Crystal	Space group	System	Method	Remark	Energy per atom referenced to the P21/m atomic arrangement [meV/atom]
ZrTi3Si4	Pmc21	Pmc21 order with 40% unlike pairs	DFT (PBE)	doubtful: it includes the strain energy of another functional's geometry	-1.991